Compound; Case; Method; Remark; Result
aqueous conversion of [Mo(C4H3O6)(OH)(H2O)2] (octahedral, triplet, ligand bound by 1 alcohol O and 2 carboxyl O, protonated at alcohol O) to [MoO(C4H4O6)(H2O)3] (octahedral, singlet, ligand bound by 1 alcohol O and 1 carboxyl O, protonated at alcohol O and carboxyl O); "balanced by liquid water; ligand, in any protonation state: L-tartrate"; ωB97M-V/SMD//B3LYP-D4 with 12 explicit outer waters and a learned potential's vibrations; "not checked against measurements; unsure by about 10 kJ/mol"; standard Gibbs energy change at 25 °C 7.0 kJ/mol
amorphous Al2O3 on amorphous In3GaZn2O8; "O atom (bonded to 1 H at 0.99 Å, 1 Zn at 2.00 Å and 2 In at 2.17 to 2.18 Å; bonded to the added H; 7.3 Å into the amorphous In3GaZn2O8 from the interface) at interstitial H (charge +1; 6.8 Å into the amorphous In3GaZn2O8 from the interface) in a stack"; DFT-HSE06; one small model of the interface; intrinsic-atomic-orbital (IAO) charge of O (ground state) -0.85 e